Computed values

the reaction Ir(MeCp)(chd)* + O* → Ir(cyclo[CH2CHCHCHCHCH])(MeCp)* + OH* on Ir(111) precovered with 7.4 O per nm² (1.61 nm² cell, chd: 1,3-cyclohexadiene) was studied in optB88-vdW//rev-vdW-DF2 (remark: the same calculation in rev-vdW-DF2 missed its lab check on clean surfaces' barriers; the barrier may be too high, as the path starts above the reactants' lowest state; the clean surface's cell may differ in width), where its change in apparent activation energy relative to the clean surface, both measured from the gas phase equals 0.24 eV.